First-principles data

With r2SCAN molecular dynamics, we obtain for one impact of a neutral 6.8 eV Xe atom on clean Pt(111) (approach at 45° from perpendicular, extrapolated incoming path passing two first-layer Pt atoms at 1.61 and 0.84 Å, target temperature 0 K) (remark: not checked against measurements; one trajectory, not a mean) a number of slab bonds that remain broken of 0.00.